compound  space group  system  theory  result
LaLuGeN2O2  P3m1, trigonal  -  MS-PBEl  directional harmonic mean hole mass ⟨1/mh*⟩⁻¹ 1.701 m_0
Na4HgP2  R-3m, rhombohedral  -1.5% uniaxial strain parallel to [0001]  GGA-PBEsol  directional harmonic mean hole mass ⟨1/mh*⟩⁻¹ 0.727 m_0; ΔE vs. the undeformed cell 1.306 meV atom⁻¹; longitudinal stress in uniaxial tension (+) or compression (−) -0.952 GPa